DFT results

We ran MACE-MPA-0 (machine-learned potential) on ordered Ge0.875Sn0.125 (Cm) and found that its shear modulus (Hill average) is 37.13 GPa, its Young's modulus (Hill average) is 94.02 GPa, its Poisson's ratio (Hill average) is 0.266, its Vickers hardness (empirical estimate) is 5.607 GPa, its longitudinal speed of sound in a polycrystal is 4.716 km/s and its transverse speed of sound in a polycrystal is 2.663 km/s.
When TaNbAsP (Pc) (+1.6% biaxial strain in the (010) plane) is calculated with DFT-PBE, the energy relative to the unstrained cell is 10.39 meV/atom and the mean in-plane stress, positive in tension is 6.152 GPa.
When CsCrP2Se7 (C2) (at 2 GPa) is calculated with DFT-PBE, the lattice constant a is 9.098 Å, the lattice constant b is 9.953 Å, the lattice constant c is 6.791 Å, the density is 4.363 g/cm³, the mean distance to the nearest neighbour is 2.358 Å and the shortest distance from P to its first shell of neighbours is 2.193 Å.
When Ta2NbCN2 (Imm2) (-1% biaxial strain in the (001) plane) is calculated with DFT-PBE, the volume is 11.6 Å³ per atom.